CuSnO2 (I4mm) by PBE+D3(BJ) -> density of states within about 0.2 eV of the Fermi level 0.566 states/eV per atom, mean Fermi velocity 3.029 10⁵ m/s, spin polarisation near the Fermi level -7.75 %, shear modulus (Hill average) 22.45 GPa, Young's modulus (Hill average) 62.04 GPa, elastic constant C11 128.2 GPa
HfGeO4 (P-4m2, tetragonal) by PW91 -> calculated band gap 0.71 eV
In2Al4As4BiP (P3m1), at 3 GPa by r²SCAN+SOC -> calculated band gap 0.00 eV
Al8P7As (R3m) by PBE -> lattice constant a 3.912 Å, lattice constant c 76.69 Å, density 2.487 g/cm³, mean distance to the nearest neighbour 2.388 Å
Si2N2O (Cmc21, orthorhombic), -2.4% biaxial strain parallel to (001), zero out-of-plane strain by PBEsol -> calculated band gap 5.35 eV
LaKSTe (R3m, rhombohedral) by PET-OMat-S (machine-learned potential) (remark: without LO-TO splitting) -> highest zone-center phonon frequency 197 cm⁻¹
AgCo (Pm-3m, cubic) by EAM (force field) -> energy relative to the Cmmm structure -13.44 meV/atom
Si4C3Ge (Cm, monoclinic) by PBEsol -> volume 12.6 Å³ per atom